Computed values

Q: What does PBE give for the Ag5Li2 (001) surface (C2/m) (d_slab = 8.6 Å)?
A: The surface energy is 0.65 J/m².